4H-SiC(000-1):H (1 ML, one H per top C atom), etch step (*Si)3CH + O(g) → (*Si)3C• + OH(g) (O• taking H), 0.98 nm² slab cell / r2SCAN+rVV10 (remark: on the hexagonally stacked one of this polytype's two terraces) / atomic charge of the reacting C atom at the transition state from Bader analysis -2.26 e / atomic charge of the reacting H atom at the transition state from Bader analysis 0.18 e / atomic charge of the reacting O atom at the transition state from Bader analysis -0.32 e
Co(0001) clean surface, reaction Me* + H* → CH4 (ligand's removal by adsorbed hydrogen; following CH4 → Me* + H*), in-plane supercell area 0.84 nm² / r2SCAN+rVV10 / Bader partial charge of the reacting carbon atom at the transition state -0.30 e / Bader partial charge of the reacting hydrogen atom at the transition state -0.09 e